Calculated properties

compound	symmetry	method	remark	shortest distance between two atoms [Å]
HgSbTeI	Cm	DFT-HSE06	-	2.718
Hf2 Si4 Ta3	P2$_{1}$/c, no. 14	DFT-r2SCAN	-	2.408
Ba2 Ca1 In2 Sb4	C2/m, no. 12	DFT-r2SCAN	-	2.885
Co1 Ge2	C2/m, no. 12	DFT-r2SCAN	-	2.364
Cu2 Ni3 Sn2	Cm, no. 8	DFT-r2SCAN	-	2.402
Hf2 Sc1 Zn9	C2/m, no. 12	DFT-r2SCAN	-	2.524
Al5 Ni3 Pt2	P2/m, no. 10	DFT-r2SCAN	-	2.487
Mg4CuGa	C2/c	DFT-r2SCAN	-	2.547
Bi1 Ni1 Sn6	C2/m, no. 12	DFT-r2SCAN	-	2.519
TaNbGe4	C2/m	DFT-r2SCAN	-	2.764
Ag1 Au6 In3	P2$_{1}$/m, no. 11	DFT-PBEsol	-	2.730
In9 Rh2	P2$_{1}$/c, no. 14	DFT-r2SCAN	-	2.660
Cl3 Tl1 Zn1	C2/m, no. 12	DFT-HSE06	-	2.229
Ba7 O1 Sb4	C2/m, no. 12	DFT-HSE06	-	2.392
Co3 Ni2 Pt1	C2/m, no. 12	DFT-r2SCAN	-	2.405
Co1 Ni1 Ru1	C2/m, no. 12	DFT-r2SCAN	-	2.438
Cr1 V3 W1	C2/m, no. 12	DFT-r2SCAN	-	2.534
Nb1 Ni1 P1 Zr1	P2$_{1}$/m, no. 11	DFT-r2SCAN	-	2.238
In4 Pd1 Sr1	P2$_{1}$/m, no. 11	DFT-r2SCAN	-	2.668
Mg3La4Co2	P2/m	DFT-r2SCAN	-	2.473
Cd1 Mg2 O3	Cc, no. 9	DFT-HSE06	-	1.960
Cd1 Hg1 Se3 Zn1	Cm, no. 8	DFT-HSE06	-	2.466
O6 Ta2 V1	C2/m, no. 12	DFT-HSE06	-	1.814
Mg1 Se2 Te1 Zn2	Cm, no. 8	DFT-HSE06	-	2.474
Sc6Te3SeS2	C2/m	DFT-r2SCAN	-	2.571
Ag1 Pd1 S4	P2/c, no. 13	DFT-r2SCAN	-	2.054
As1 Pd2 Te1	P2$_{1}$/c, no. 14	DFT-r2SCAN	-	2.528
VSiO3	C2/c	DFT-r2SCAN	not the ground state	1.586
Co5 Cr1	C2/m, no. 12	DFT-PBEsol	doubtful	2.434
Co1 Hf2 Sn1	P2$_{1}$/m, no. 11	DFT-r2SCAN	-	2.549
Pd4AgO8	C2/m	DFT-r2SCAN	-	2.013
Zr3Ga3Al	C2/m	DFT-r2SCAN	-	2.481